DFT results

Formula & System & Theory & Remark & Result \\
\hline
clean W(110) & reaction HfCl4 → HfCl3* + Cl* at a full inhibitor layer of bis(dimethylamino)dimethylsilane (bound by SiMe2(NMe2)2 → SiC4H12N* + C2H6N*; 1.3 per nm²), surface cell area 1.48 nm², p = 10 Pa & transition-state theory on r2SCAN+rVV10 & not checked against measurements; from a constrained structure, not a true saddle; the inhibitors move aside, over an unknown barrier; the top may be a constrained point on the way into the layer; with estimated vibrations & Arrhenius activation energy of the reaction from the adsorbed state (250 °C) 0.19 eV; log10 of the prefactor of the reaction from the adsorbed state in s⁻¹ (250 °C) 12.1; log10 of the rate constant of the reaction from the adsorbed state in s⁻¹ (250 °C) 10.3; log10 of the reverse rate constant in s⁻¹ (250 °C) 3.2; log10 of the forward rate per site in s⁻¹, ignoring the reverse reaction (250 °C) 1.1 \\
a-Si₃N₄ surface bearing 4.3 NH₂ groups and 4.3 NH groups per nm² & reaction [C8H17O3P]H* + RuO4 → [C8H17O3P]ORuO2(OH)* at a full inhibitor layer of octylphosphonic acid (bound by OctPO3H2 + NH2* → PC8H18O3* + NH3; 4.3 per nm²), surface cell area 1.16 nm², p = 10 Pa & transition-state theory on HSE06-D3(BJ)//r2SCAN+rVV10 & not checked against measurements; its edge-sharing tetrahedra may be unusually reactive; its electronic state is in doubt; one patch of a glass that a learned potential made; the slab has a lower form; with estimated vibrations & Arrhenius activation energy of the reaction from the adsorbed state (250 °C) 0.77 eV; log10 of the rate constant of the reaction from the adsorbed state in s⁻¹ (250 °C) 5.0; log10 of the reverse rate constant in s⁻¹ (250 °C) -13.4; log10 of the reaction probability per collision (250 °C) -7.7 \\